DFT results

[SevenNet-0 (machine-learned potential)] ZnGePAs (R3m, No. 160), neutral vacancy on the Zn sublattice, relative to the pure elements, supercell of 28 atoms: defect formation energy = 2.20 eV
[PBEsol] Sr2SnS4 (Ama2, No. 40), neutral vacancy on the Sr sublattice (8-fold site), supercell of 28 atoms (remark: doubtful: the moment doesn't fit the electron count, so bands are partly filled on this k-mesh): net μ_spin per cell = 1.473 μB, maximum site-projected spin moment = 0.093 μB
[PBE] ZrTa2C3 (Pmmn, No. 59): DOS within ~0.4 eV of E_F = 0.295 states/eV per atom
[PBEsol] TiVSiGe (Cm, No. 8): density = 5.808 g/cc, mean nearest-neighbour distance = 2.591 Å, lattice parameter a = 5.708 Å, lattice constant b = 8.117 Å, unit-cell parameter c = 5.692 Å, β (conventional cell) = 120.1 degrees
[PBEsol] plumbous iodide (PbI2) (P42/mnm, No. 136), (001) surface plane, 9.5 Å thick film: surface energy per unit area = 0.16 J/m^2
[PET-OMat-S (machine-learned potential)] ordered In0.5Ga0.5Sb (11-20) surface (P3m1, No. 156), 6.7 Å thick film: surface energy per unit area = 0.34 J/m^2
[r2SCAN] NbVO4 (I41md, No. 109) (remark: doubtful: it includes the strain energy of another functional's geometry): E_f = -2.81 eV/atom
[LDA (VWN)] rock-salt AlAs (Fm-3m), (001) surface, 10.5 Å film: DOS within ~0.2 eV of E_F = 0.399 states/eV per atom
[PW91] Ga5P4As (Imm2), (100) surface, 7.9 Å film (remark: doubtful: it includes the strain energy of another functional's geometry): surface energy per unit area = 0.71 J/m^2
[PBE] InAl6P5As2 (Imm2, No. 44), neutral P-on-As antisite (next to 2 Al and 2 In), supercell of 28 atoms: calculated largest energy gap near the Fermi level = 1.344 eV, calculated E_LUMO − E_HOMO = 1.344 eV
[r2SCAN] titanium(IV) oxide (TiO2) (P6222, No. 180), Er substituting for Ti, 1-in-9 replacement: net μ_spin per cell = 4 μB, maximum site-projected spin moment = 3.250 μB
[revTPSS] Zn2NCl (R3m) (remark: doubtful: it includes the strain energy of another functional's geometry): E_f = -0.21 eV/atom
[RPBE] BN (F-43m), (110) surface, 8.9 Å film: ionization potential = 6.51 eV
[PBE] TaNbO5 (P21/m), N substituting for O (next to 1 Nb and 1 Ta), 1 in 20: net μ_spin per cell = 1 μB, maximum site-projected spin moment = 0.518 μB
[PBE] ordered Hf0.5Zr0.5N (11-20) surface (P-6m2, No. 187), 7.9 Å thick film (remark: doubtful: it includes the strain energy of another functional's geometry): surface energy per unit area = 2.59 J/m^2
[PBE] alpha-cristobalite SiO2 (P41212), Ga substituting for Si, 25% Ga: lattice parameter a = 5.223 Å, unit-cell parameter c = 7.158 Å, average nearest-neighbor distance at the 4-coordinate dopant site = 1.840 Å, lattice volume change on a per-atom basis = 5.905 %
[PBE] nickel monosilicide (NiSi) (Pmmn, No. 59) (remark: doubtful: it includes the strain energy of another functional's geometry): E_f = -0.42 eV/atom [experiment: NiSi (Pnma): formation enthalpy = -20.6 kcal/mol (298 K)]
[r2SCAN+rVV10] TiPtSi2 (Pmn21, No. 31), Ge substituting for Si (site 1 of 2), Ge doping level: 25%: DOS within ~0.4 eV of E_F = 0.376 states/eV per atom
[PBE] Mg3Au (0001) surface (P63/mmc, No. 194), 12.9 Å thick film: work function Φ = 3.32 eV
[MACE-MPA-0+D3(BJ) (machine-learned potential)] Ga5AlSb2As4 (P1): v_L (polycrystal) = 4.494 km/s, polycrystalline transverse sound velocity = 2.422 km/s, θ_D^el = 276.8 K
[HSE06@PBE] Ruddlesden-Popper dibarium stannate (001) surface, 6.6 Å thick film: CBM depth below vacuum = 1.15 eV
[PBEsol] barium monotelluride (BaTe), (110)-oriented film, ≈10 Å thick, Ba → Ca substitution at the outermost Ba sites: calculated minimum direct band gap = 1.707 eV
[r2SCAN] PdNiGeSi, (010)-oriented film, ≈12-Å-thick layer, indices in the ordered crystal's lattice basis: work function Φ = 4.84 eV
[r2SCAN] magnesium silicon nitride (MgSiN2) (R-3m, No. 166), Au substituting for Mg, 1-in-7 replacement: lattice parameter a = 2.841 Å, unit-cell parameter c = 14.97 Å, average nearest-neighbor distance at the 6-coordinate dopant site = 2.272 Å, lattice volume change on a per-atom basis = 4.121 %
[SevenNet-0 (machine-learned potential)] epsilon-tantalum(III) nitride (10-11) surface (P-62m, No. 189), 9.7 Å thick film: surface energy per unit area = 1.55 J/m^2
[PET-MAD-S 1.6+D3(BJ) (machine-learned potential)] Ag4Mg2Ge2Te5S3 (P1): cell volume per atom = 27.2 Å3/atom
[WC] ordered NbAs0.5P0.5 (010) surface (Imm2, No. 44), 5.1 Å thick film: work function Φ = 4.20 eV
[r2SCAN+D3(BJ)] silicon(IV) selenide (SiSe2) (C2/c, No. 15), P substituting for Se, 1-in-24 replacement: net μ_spin per cell = 1 μB, maximum site-projected spin moment = 0.331 μB
[SCAN] Bi3SbO2S4, two-dimensional (2D) nanosheet (remark: doubtful): CBM depth below vacuum = 3.54 eV
[LDA] RuCoNiSi6 (100) surface (Imm2, No. 44), 7.6 Å thick film (remark: doubtful: it includes the strain energy of another functional's geometry): surface energy per unit area = 1.92 J/m^2
[r2SCAN+rVV10] ordered Sn2.5Ge0.5C2 (Cm, No. 8): lattice parameter a = 6.362 Å, lattice constant b = 3.673 Å, unit-cell parameter c = 15.57 Å
[PBEsol] CaPbF4 (P21/m, No. 11) (remark: doubtful): lattice parameter a = 6.201 Å, lattice constant b = 3.759 Å